Computed values

orthorhombic SnSi<sub>2</sub>O<sub>6</sub> in C222, +1.2% biaxial strain parallel to (001); HSE06@PBE; calculated band-gap energy: 5.2 eV
triclinic Cu<sub>2</sub>HgPbS<sub>3</sub>Se in P1, P1 ordering, 67% unlike pairs; r2SCAN; mean atomic volume: 23 Å3/atom
monoclinic HfVSi<sub>4</sub>C<sub>6</sub> in Cm; r2SCAN; enthalpy of formation: -0.1 eV per atom
tetragonal Rh<sub>4</sub>InAl<sub>3</sub> in P4/mmm; PET-OMAD-S (machine-learned potential); Hill shear modulus: 76.20 GPa; Hill-averaged Young's modulus: 201.1 GPa; second-order elastic constant C<sub>11</sub>: 297.6 GPa; second-order elastic constant C<sub>12</sub>: 99.78 GPa; second-order elastic constant C<sub>13</sub>: 161.6 GPa; second-order elastic constant C<sub>33</sub>: 233.5 GPa
SiHBr3 in P63; PET-OMAD-S+D3(BJ) (machine-learned potential) (remark: doubtful: it relaxed to a cell whose proportions differ from the given one's by over 8%); mean atomic volume: 27 Å3/atom
triclinic C<sub>5</sub>H<sub>9</sub>NO<sub>6</sub>S in P-1, uniaxially strained by +3% along [001]; PBEsol+D3(BJ); calculated band-gap energy: 3.1 eV
rhombohedral CdZnTe<sub>2</sub> in R3m, -2% biaxial strain parallel to (0001); optB88-vdW (remark: without LO-TO splitting); ω<sub>max</sub>(Γ): 177 cm⁻¹
hexagonal Zr<sub>4</sub>GaCdC<sub>2</sub> in P-6m2; SevenNet-l3i5 (machine-learned potential); mean atomic volume: 18 Å3/atom
monoclinic NaLu<sub>2</sub>NbO<sub>6</sub> in P2<sub>1</sub>/c; PBEsol; mean atomic volume: 12 Å3/atom
chalcopyrite-type zinc silicon phosphide, under biaxial strain of +1.6% in the (001) plane, other dimensions fixed; TASK; calculated smallest direct gap: 2.012 eV; vs measured: unstrained ZnSiP2 (I-42d): smallest direct gap 2.96 eV (298 K)
orthorhombic Cu<sub>3</sub>Ag in Pmmn; PBEsol; calculated band-gap energy: 0.0 eV
PdNi7Ge4 in P-3m1; SevenNet-0 (machine-learned potential); softest optical mode frequency at q = 0 (negative if unstable): 36.60 cm⁻¹
orthorhombic Y<sub>2</sub>Au<sub>3</sub>Si in Pmm2, +1.5% biaxial strain parallel to (100); PBEsol; density of states N(E) averaged over approximately E<sub>F</sub> ± 0.2 eV: 0.479 states/eV per atom; ⟨σ<sub>∥</sub>⟩ (tension positive): 3.491 GPa
HgI in I4/mmm, at 1 GPa; r²SCAN+D3(BJ); hole effective mass (harmonic mean over directions): 0.472 mₑ
orthorhombic arsenic monoselenide (AsSe) in Cmc2<sub>1</sub>, at 4.5 gigapascals; HSE06+D3(BJ); calculated band-gap energy: 0.0 eV; vs measured: AsSe (amorphous) at ambient pressure: optical gap 1.55 eV (298 K, glass; edge at 15% transmission, 0.178 cm thick (absorption about 8 cm-1), optical transmission)
monoclinic SnReS<sub>4</sub> in C2/m; r²SCAN+rVV10; enthalpy of formation: -0.5 eV per atom